DFT results

Within harmonic transition-state theory on optB88-vdW//rev-vdW-DF2, the conversion of adsorbed MoOCl4 and adsorbed SiCl3 into adsorbed MoOCl3 and adsorbed SiCl4 on Si-terminated Mo3Si(110) (remark: the same calculation in rev-vdW-DF2 missed its lab check on barriers) is found to have a common logarithm of the rate constant of the forward reaction in s⁻¹ per site, at 200 °C and unit coverages of 4.4, a common logarithm of the rate constant of the forward reaction in s⁻¹ per site, at 300 °C and unit coverages of 5.8, a common logarithm of the rate constant of the forward reaction in s⁻¹ per site, at 400 °C and unit coverages of 6.8 and a log10 k_b (s⁻¹ per site, unit coverages) at 300 °C of 12.0.
CCHCHCC* → CHCC* + CHC* on Al/Ni-terminated NiAl(110) was studied in harmonic transition-state theory on RPBE//rev-vdW-DF2, where its log10 of the forward rate constant in s⁻¹ at 200 °C equals -4.8, its log10 of the forward rate constant in s⁻¹ at 300 °C equals -1.7, its log10 of the forward rate constant in s⁻¹ at 400 °C equals 0.5 and its log10 k_b (s⁻¹ per site, unit coverages) at 300 °C equals 7.6.
the reaction MoCl* + H* → Mo* + HCl* on Mo/N-terminated β-Mo2N(001) was studied in harmonic transition-state theory on optB88-vdW//rev-vdW-DF2 (remark: the same calculation in rev-vdW-DF2 missed its lab check on barriers), where its common logarithm of the rate constant of the forward reaction in s⁻¹ per site, at 200 °C and unit coverages equals -17.6, its common logarithm of the rate constant of the forward reaction in s⁻¹ per site, at 300 °C and unit coverages equals -12.3, its common logarithm of the rate constant of the forward reaction in s⁻¹ per site, at 400 °C and unit coverages equals -8.6 and its log10 k_b (s⁻¹ per site, unit coverages) at 300 °C equals 7.8.
O2_ads → 2 O_ads on Ir(111) (preadsorbed acac, 3.1 nm⁻²) (1.61 nm² cell, acac: acetylacetonate) was studied in harmonic transition-state theory on RPBE//rev-vdW-DF2 (remark: the layer rearranges into a lower form than its reference; an adsorbed state may be short-lived; the layer has a lower arrangement that the search missed; the barrier may be far too high, as the path may not begin at the reactant's lowest pose; counts from the reactant's rearranged layer; the top may be too high, as its layer is in a higher form than the reactant's; the search may have missed a lower arrangement of the layer), where its log10 of the forward rate constant in s⁻¹ at 200 °C equals 13.0, its log10 of the forward rate constant in s⁻¹ at 300 °C equals 13.1 and its log10 of the forward rate constant in s⁻¹ at 400 °C equals 13.1.
Within harmonic transition-state theory on RPBE//rev-vdW-DF2, the elementary step AlI2* + * → AlI* + I* on Mo(321) (remark: a bond is so stretched that an adsorbate may be little more than its pieces; no saddle, as the path falls straight to the products) is found to have a log10 of the forward rate constant in s⁻¹ at 200 °C of 11.8, a log10 of the forward rate constant in s⁻¹ at 300 °C of 11.8 and a log10 of the forward rate constant in s⁻¹ at 400 °C of 11.8.
CCHCHCHCHO* + O* → CCHCHCHCO* + OH* on Rh(211) was studied in harmonic transition-state theory on RPBE//rev-vdW-DF2, where its common logarithm of the rate constant of the forward reaction in s⁻¹ per site, at 200 °C and unit coverages equals -2.4, its common logarithm of the rate constant of the forward reaction in s⁻¹ per site, at 300 °C and unit coverages equals 0.3, its common logarithm of the rate constant of the forward reaction in s⁻¹ per site, at 400 °C and unit coverages equals 2.2 and its log10 k_b (s⁻¹ per site, unit coverages) at 300 °C equals -3.6.
Within harmonic transition-state theory on optB88-vdW//rev-vdW-DF2, the reaction RuO(EtCp)* → Ru(EtCp)* + O* on Ru(0001) (remark: the same calculation in rev-vdW-DF2 missed its lab check on barriers) is found to have a log10 of the forward rate constant in s⁻¹ at 200 °C of 11.0, a log10 of the forward rate constant in s⁻¹ at 300 °C of 11.3, a log10 of the forward rate constant in s⁻¹ at 400 °C of 11.5 and a log10 k_b (s⁻¹ per site, unit coverages) at 300 °C of 5.7.
the reaction TaH2Cp2* → TaH2(Cp)* + (Cp)* on Si-terminated TaSi2(10-12) was studied in harmonic transition-state theory on rev-vdW-DF2 (remark: this method missed its lab check on barriers; the barrier may be far too high, as the path may not begin at the reactant's lowest pose), where its log10 of the forward rate constant in s⁻¹ at 200 °C equals 0.1, its log10 of the forward rate constant in s⁻¹ at 300 °C equals 2.4 and its log10 of the forward rate constant in s⁻¹ at 400 °C equals 4.0.
Within harmonic transition-state theory on r2SCAN+rVV10//rev-vdW-DF2, the reaction SiCl2N(CH3)2* → N(CH3)2* + SiCl2* on Ni/Si-terminated NiSi(111) (remark: the same calculation in rev-vdW-DF2 missed its lab check on barriers) is found to have a log10 of the forward rate constant in s⁻¹ at 200 °C of 5.6, a log10 of the forward rate constant in s⁻¹ at 300 °C of 7.1, a log10 of the forward rate constant in s⁻¹ at 400 °C of 8.1 and a log10 k_b (s⁻¹ per site, unit coverages) at 300 °C of 5.6.
the reaction AlH(Cp)* → AlH* + (Cp)* on Al-terminated γ-TiAl(110) was studied in harmonic transition-state theory on rev-vdW-DF2 (remark: this method missed its lab check on barriers), where its log10 of the forward rate constant in s⁻¹ at 200 °C equals 7.6, its log10 of the forward rate constant in s⁻¹ at 300 °C equals 8.5, its log10 of the forward rate constant in s⁻¹ at 400 °C equals 9.1 and its log10 k_b (s⁻¹ per site, unit coverages) at 300 °C equals 9.8.
Within harmonic transition-state theory on RPBE//rev-vdW-DF2, the reaction Al(CH3CH(CH2)CH3)2(N(CH3)2)* → Al(CH3CH(CH2)CH3)2* + N(CH3)2* on Al-terminated Al3Ti(110) is found to have a log10 of the forward rate constant in s⁻¹ at 200 °C of 6.1, a log10 of the forward rate constant in s⁻¹ at 300 °C of 7.4, a log10 of the forward rate constant in s⁻¹ at 400 °C of 8.3, a log10 k_b (s⁻¹ per site, unit coverages) at 300 °C of 4.1 and a log10 γ at 300 °C, γ = reaction probability per gas-surface collision of -10.6.
the splitting of adsorbed CH3C(CH3)N into adsorbed CH3C(CH2)N and one hydrogen adatom on the silicon-terminated (10-11) plane of hexagonal MoSi2 was studied in harmonic transition-state theory on optB88-vdW//rev-vdW-DF2 (remark: the same calculation in rev-vdW-DF2 missed its lab check on barriers), where its log10 of the forward rate constant in s⁻¹ at 200 °C equals 0.9, its log10 of the forward rate constant in s⁻¹ at 300 °C equals 2.9, its log10 of the forward rate constant in s⁻¹ at 400 °C equals 4.2 and its log10 k_b (s⁻¹ per site, unit coverages) at 300 °C equals 3.9.
the step c-[CH2CH2CHCHCH](ad) → CpH(ad) + H(ad) on the (111) facet of Ni was studied in harmonic transition-state theory on r2SCAN+rVV10//rev-vdW-DF2 (remark: the same calculation in rev-vdW-DF2 missed its lab check on barriers), where its log10 of the forward rate constant in s⁻¹ at 200 °C equals 9.7, its log10 of the forward rate constant in s⁻¹ at 300 °C equals 10.2, its log10 of the forward rate constant in s⁻¹ at 400 °C equals 10.6 and its log10 k_b (s⁻¹ per site, unit coverages) at 300 °C equals 7.2.
Within harmonic transition-state theory on r2SCAN+rVV10//rev-vdW-DF2, the SiH4* + Cl* -> SiH3* + HCl* step on the Si-terminated CoSi2(111) slab (remark: the same calculation in rev-vdW-DF2 missed its lab check on barriers; an adsorbed state has a lower form, perhaps behind a barrier; only an estimate, as no saddle converged) is found to have a common logarithm of the rate constant of the forward reaction in s⁻¹ per site, at 200 °C and unit coverages of 6.8, a common logarithm of the rate constant of the forward reaction in s⁻¹ per site, at 300 °C and unit coverages of 7.7 and a common logarithm of the rate constant of the forward reaction in s⁻¹ per site, at 400 °C and unit coverages of 8.4.
the elementary step CH4* + * → CH3* + H* on Co(0001) was studied in harmonic transition-state theory on rev-vdW-DF2 (remark: this method missed its lab check on barriers), where its log10 of the forward rate constant in s⁻¹ at 200 °C equals 3.0, its log10 of the forward rate constant in s⁻¹ at 300 °C equals 4.4, its log10 of the forward rate constant in s⁻¹ at 400 °C equals 5.4, its log10 k_b (s⁻¹ per site, unit coverages) at 300 °C equals 4.6 and its log10 γ at 300 °C, γ = reaction probability per gas-surface collision equals -7.1.
Within harmonic transition-state theory on optB88-vdW//rev-vdW-DF2, the reaction Al(C2H5)3I* + Cu* → Al(C2H5)2I* + Cu(C2H5)* on Al-terminated θ-CuAl2(001) (remark: the same calculation in rev-vdW-DF2 missed its lab check on barriers; the surface itself rearranges; the saddle is only one stage's, and another may be higher; DFT didn't follow the whole path; further bonds break past the saddle) is found to have a common logarithm of the rate constant of the forward reaction in s⁻¹ per site, at 200 °C and unit coverages of 4.3, a common logarithm of the rate constant of the forward reaction in s⁻¹ per site, at 300 °C and unit coverages of 5.7 and a common logarithm of the rate constant of the forward reaction in s⁻¹ per site, at 400 °C and unit coverages of 6.7.
Within harmonic transition-state theory on optB88-vdW//rev-vdW-DF2, the decomposition of adsorbed CH3CCH to adsorbed CH3CC and adsorbed H on the nitrogen-terminated (10-11) face of ε-TaN (remark: the same calculation in rev-vdW-DF2 missed its lab check on barriers) is found to have a log10 of the forward rate constant in s⁻¹ at 200 °C of 1.1, a log10 of the forward rate constant in s⁻¹ at 300 °C of 3.4, a log10 of the forward rate constant in s⁻¹ at 400 °C of 4.9, a log10 k_b (s⁻¹ per site, unit coverages) at 300 °C of 2.8 and a log10 γ at 300 °C, γ = reaction probability per gas-surface collision of 0.0.
W(CH3)F5* + H* → WF5* + CH4* on W(110) was studied in harmonic transition-state theory on optB88-vdW//rev-vdW-DF2 (remark: the same calculation in rev-vdW-DF2 missed its lab check on barriers; only an estimate, as no saddle converged), where its common logarithm of the rate constant of the forward reaction in s⁻¹ per site, at 200 °C and unit coverages equals 12.8, its common logarithm of the rate constant of the forward reaction in s⁻¹ per site, at 300 °C and unit coverages equals 13.0, its common logarithm of the rate constant of the forward reaction in s⁻¹ per site, at 400 °C and unit coverages equals 13.1 and its log10 k_b (s⁻¹ per site, unit coverages) at 300 °C equals 3.1.
CH3C_ads → CH2C_ads + H_ads on aluminum-terminated Al3Ta(110) was studied in harmonic transition-state theory on rev-vdW-DF2 (remark: this method missed its lab check on barriers), where its log10 of the forward rate constant in s⁻¹ at 200 °C equals 1.5, its log10 of the forward rate constant in s⁻¹ at 300 °C equals 3.4, its log10 of the forward rate constant in s⁻¹ at 400 °C equals 4.8 and its log10 k_b (s⁻¹ per site, unit coverages) at 300 °C equals 7.3.
the surface step AlCl* + H* → Al* + HCl* on the Al/Co-terminated CoAl(110) surface was studied in harmonic transition-state theory on optB88-vdW//rev-vdW-DF2 (remark: the same calculation in rev-vdW-DF2 missed its lab check on barriers; no saddle was found on the path), where its common logarithm of the rate constant of the forward reaction in s⁻¹ per site, at 200 °C and unit coverages equals -13.0, its common logarithm of the rate constant of the forward reaction in s⁻¹ per site, at 300 °C and unit coverages equals -8.2 and its common logarithm of the rate constant of the forward reaction in s⁻¹ per site, at 400 °C and unit coverages equals -4.8.
the elementary step CH3C(N)NC(CH2)CH2O* + * → CH3C(N)NC(CH2)CH2* + O* on Cu(111) was studied in harmonic transition-state theory on RPBE//rev-vdW-DF2, where its log10 of the forward rate constant in s⁻¹ at 200 °C equals 0.8, its log10 of the forward rate constant in s⁻¹ at 300 °C equals 2.9, its log10 of the forward rate constant in s⁻¹ at 400 °C equals 4.3 and its log10 k_b (s⁻¹ per site, unit coverages) at 300 °C equals 5.5.
Within harmonic transition-state theory on r2SCAN+rVV10//rev-vdW-DF2, the decomposition of adsorbed cyclo[C(CH3)(SiCl)CHCHCHCH] to adsorbed cyclo[C(CH3)(Si)CHCHCHCH] and adsorbed Cl on Si-terminated PtSi(011) (cell axes b < a < c) (remark: the same calculation in rev-vdW-DF2 missed its lab check on barriers; the surface itself rearranges) is found to have a log10 of the forward rate constant in s⁻¹ at 200 °C of 9.4, a log10 of the forward rate constant in s⁻¹ at 300 °C of 10.0 and a log10 of the forward rate constant in s⁻¹ at 400 °C of 10.4.
Within harmonic transition-state theory on rev-vdW-DF2, AlCl3* dissociation to AlCl2* + Cl* on the RhAl(110) surface exposing both Al and Rh (remark: this method missed its lab check on barriers; it probably has a faster way to split) is found to have a log10 of the forward rate constant in s⁻¹ at 200 °C of 12.9, a log10 of the forward rate constant in s⁻¹ at 300 °C of 12.9, a log10 of the forward rate constant in s⁻¹ at 400 °C of 12.8, a log10 k_b (s⁻¹ per site, unit coverages) at 300 °C of 11.1 and a log10 γ at 300 °C, γ = reaction probability per gas-surface collision of 0.0.
Within harmonic transition-state theory on rev-vdW-DF2, the dissociation of adsorbed SiH3SiHSiH3 into adsorbed SiH3SiH and SiH3 on the Si-terminated (112) surface of tetragonal WSi2 (remark: this method missed its lab check on barriers; no saddle, as the path falls straight to the products) is found to have a log10 of the forward rate constant in s⁻¹ at 200 °C of 8.1, a log10 of the forward rate constant in s⁻¹ at 300 °C of 8.8, a log10 of the forward rate constant in s⁻¹ at 400 °C of 9.2 and a log10 k_b (s⁻¹ per site, unit coverages) at 300 °C of 4.1.
Within harmonic transition-state theory on optB88-vdW//rev-vdW-DF2, the dissociation of adsorbed SiCl3CH3 into adsorbed CH3 and SiCl3 on the Si-terminated NbSi2(10-12) surface (remark: the same calculation in rev-vdW-DF2 missed its lab check on barriers; a lower path, on which other bonds change too, may exist; only an estimate, as no saddle converged) is found to have a log10 of the forward rate constant in s⁻¹ at 200 °C of -5.0, a log10 of the forward rate constant in s⁻¹ at 300 °C of -2.1, a log10 of the forward rate constant in s⁻¹ at 400 °C of -0.1, a log10 k_b (s⁻¹ per site, unit coverages) at 300 °C of -5.5 and a log10 γ at 300 °C, γ = reaction probability per gas-surface collision of -13.9.
Within harmonic transition-state theory on optB88-vdW//rev-vdW-DF2, the dissociation of adsorbed cyclo[CH(SiI3)CHCHCHCH] into adsorbed Cp and SiI3 on Si-terminated RhSi(011) (MnP structure, axes b < a < c) (remark: the same calculation in rev-vdW-DF2 missed its lab check on barriers; a reactant or product has no intact minimum) is found to have a log10 of the forward rate constant in s⁻¹ at 200 °C of 3.3, a log10 of the forward rate constant in s⁻¹ at 300 °C of 5.3, a log10 of the forward rate constant in s⁻¹ at 400 °C of 6.6 and a log10 γ at 300 °C, γ = reaction probability per gas-surface collision of 0.0.